We ran DFT (PBEsol) on diffusion of the interstitial N along the Σ5 (210)[001] symmetric tilt grain boundary in L12 Al3Sc (remark: not checked against measurements) and found that its segregation energy relative to the same defect in bulk Al3Sc (negative = favourable) is -0.63 eV.
We ran r2SCAN on r2SCAN+rVV10 geometries on one HF molecule in a-Si:H with C_H = 10 at.% (simulation cell: H12Si108) (bottleneck of one supercell, 11-atom Si ring, centered 1.46 Å from the nearest atom of the pristine host, shortest guest–host distance 1.22 Å for H···H) (remark: not checked against measurements; a learned potential made the glass; for the intact gas, which may also react with the glass; a lower path may be missing) and found that its permeation energy barrier ΔE_perm (top of the easiest pathway through the glass, with the free gas as zero) is 1.21 eV and its energy barrier for diffusion along the easiest path through the glass (highest point minus lowest-energy site) is 1.29 eV.
When gaseous FeO⁻ (quartet, anion of: iron monoxide) is calculated with ωB97X-D3(BJ), the energy of zero-point vibrations is 0.052 eV and the harmonic wavenumber (ωe) is 839 cm⁻¹.
When F(i) in cubic Ag [#225] is calculated with RPBE (remark: not checked against measurements), the relative formation energy of F (most stable site = 0) is 0.41 eV.
When Ge at the Σ5 (310)/[001] symmetric tilt GB in body-centred cubic Mo (Γ = 1/0.78 atoms/nm²) is calculated with DFT (PBEsol) (remark: the same calculation in r2SCAN missed its lab check), the solute segregation energy to the lowest-energy site from a substitutional site in bulk Mo (negative if bound) is -0.54 eV.
When the third transition state in the aqueous cleavage of the Si-O bond of SiF3-OSi(OH)F2 (a cluster model of SiO2) by HF with H3O⁺ (3 further explicit waters, etchant at 1 mol/L, its parts already together, associative path; at this point: H transfer) is calculated with B3LYP-D4/C-PCM, the d(Si–O) for the bond to the leaving group is 1.845 Å and the imaginary frequency magnitude is 383 cm⁻¹.
We ran r2SCAN meta-GGA on wurtzite GaN with 25% Mg and 25% Sn on the cation sublattice (0 GPa, Ga24Mg12Sn12N48 quasirandom supercell, single configuration, one polar domain) (remark: the same calculation in r2SCAN+rVV10 missed its lab check) and found that its piezoelectric strain constant d33 is 5.7 pm/V, its piezoelectric strain constant d31 is -2.6 pm/V, its piezoelectric strain constant d15 is -4.4 pm/V and its clamped-film piezoelectric coefficient d33,f along c is 4.06 pm/V.
When WCl6 adsorbed on Si(100)-(2×1), with one Cl on each dimer atom (coverage 0.85 per nm², intact) is calculated with rev-vdW-DF2//r2SCAN+rVV10 (remark: not checked against measurements), the E_ads (negative for stable adsorption) is -0.32 eV.
We ran r2SCAN+rVV10 on a Co atom (bonded to H and 2 C, and to 2 Si and Ti of the surface) of intact adsorbed CoCp2 on bare C54-phase TiSi2(001) (adsorption density 0.64 nm⁻²) (remark: the thin slab distorts; the surface is metastable, as it has a lower form; partly dissociated, with a bond stretched by over 18%) and found that its bond length d(Co-H) is 1.78 Å, its Co-C bond length (min) is 2.00 Å, its Co-C bond length (max) is 2.16 Å, its distance from Co to the nearest surface Si atom is 2.17 Å, its longest Co–Si bond length to the surface is 2.18 Å and its adsorbate–surface Co–Ti bond length is 2.54 Å.
When P on In's site in zinc-blende InP [F-43m] (charge 0, atom: P with 3 In at 2.52 Å, 2.3 Å from the defect) is calculated with r2SCAN meta-GGA, the P Bader charge q (ground state) is -0.74 e and the defect-induced change in the Bader charge on phosphorus is 0.08 e.
When a Ga atom (bonded to 4 O at 1.81 to 1.87 Å) in a-InGaO (In:Ga = 1:5) (defect-free, melt-quenched sample 2) is calculated with r2SCAN with semicore states (remark: such values missed their lab check; a learned potential made the glass), the ⁷¹Ga C_Q is 23.8 MHz.
We ran r2SCAN meta-GGA on tetragonal Pd5AgP [#123] (remark: not checked against measurements) and found that its dimensionless electron–phonon coupling λel-ph is 0.203, its λtr (∥ a) is 0.206, its transport electron-phonon coupling constant λtr along c is 0.221 and its logarithmic average phonon frequency ω_log is 14.5 meV.
When the (31-41) twin grain boundary in hcp rhenium is calculated with r2SCAN meta-GGA (remark: this method missed its lab check), the grain boundary energy is 1.55 J/m2 and the ΔV/A is 0.24 Å.
We ran HSE06-D3(BJ)//r2SCAN+rVV10 on MoOCl4 adsorbed on a full inhibitor layer of aniline (bound by aniline + OH* → C6H6N* + H2O; 4.5 per nm²), less one molecule per cell, on amorphous Al2O3 with 7.2 OH per nm² (1.11 nm² cell) (remark: not checked against measurements; includes a rearrangement of the surface; one patch of a glass that a learned potential made; the slab has a lower form) and found that its adsorption energy for molecular (undissociated) adsorption, negative if favourable is -1.44 eV.
We ran LAK ΔSCF on r2SCAN geometries on an O atom (neighbours Zn at 2.00 Å (which has 5 O), In at 2.11 Å (5 O), In at 2.12 Å (5 O), Ga at 2.15 Å (4 O); 2.66 Å from the defect) at an O vacancy holding one H (charge +1; as H on metal; the missing O was bonded to 2 In and 1 Ga; nearest metals Ga at 1.7 Å, In at 2.2 Å, In at 2.3 Å, Zn at 2.7 Å and Zn at 3.5 Å) in amorphous In-Ga-Zn-O (In:Ga:Zn = 4:2:3) (remark: not checked against measurements; a learned potential made the glass; without the cell's charged background, about 0.2 eV higher per unit of positive charge) and found that its EB(O 1s) − ⟨EB(O 1s, defect-free film)⟩ is 0.16 eV.
When CH2NC(CH3)NC* + O* → CHNC(CH3)NC* + OH* on Rh(111) is calculated with harmonic transition-state theory on r2SCAN+rVV10//rev-vdW-DF2 (remark: the same calculation in rev-vdW-DF2 missed its lab check on barriers; the slab's lower magnetic state isn't used), the 200 °C forward rate constant per site at unit coverages, log10(k/s⁻¹) is 2.4, the 300 °C forward rate constant per site at unit coverages, log10(k/s⁻¹) is 4.2, the 400 °C forward rate constant per site at unit coverages, log10(k/s⁻¹) is 5.5 and the log10 of the site-normalized backward rate constant in s⁻¹ at unit coverages, 300 °C is 3.0.